First-principles data

| Compound | Case | Functional | Remark | Result |
|---|---|---|---|---|
| amorphous ternary oxide containing indium and zinc in a mole ratio of 1 to 3 | O atom (bonded to 1 In and 3 Zn at 1.91 to 2.16 Å) (the highest in coupling of 3 such), defect-free, quenched sample 4 | LAK on r2SCAN geometries | such values missed their lab check; a learned potential made the glass | quadrupole coupling C_Q of ¹⁷O 2.71 MHz |
| reaction of the OH⁻ anion with GeH(SiH₃)F–SiH₃ (model compound for SiGe) that cleaves the Ge–Si linkage in water | 3 further explicit waters, etchant at 1 mol/L, associative path | ωB97M-V/C-PCM//B3LYP-D4 | this method missed its lab check; the change with temperature is unreliable; rough, as its top isn't a saddle; a lower path may exist; ωB97M-V's barriers for Ge and SiGe are far above those from measured etch rates | log10 of the Eyring rate per bond in s⁻¹ (80 °C, 1 mol/L of etchant) -9.8 |